Task: estimate the DFT (r2SCAN) result for orthorhombic GaAl2Ag3Au3Y3 (space group Imm2, No. 44).
Answer: average distance from Ga to its 8 nearest neighbors 3.058 Å

Q: What does DFT-PBEsol give for orthorhombic Ga2InFe6Ti3 (space group Immm, No. 71)?
A: The average distance from Ga to its 8 nearest neighbors is 2.497 Å.

Q: What does DFT-PBEsol give for orthorhombic GaAl2Co9 (space group Immm, No. 71)?
A: The average distance from Ga to its 8 nearest neighbors is 2.420 Å.

Task: estimate the DFT (r2SCAN) result for Ir6Cd3AlGa2 (space group Cmmm).
Answer: average distance from Ga to its 8 nearest neighbors 2.581 Å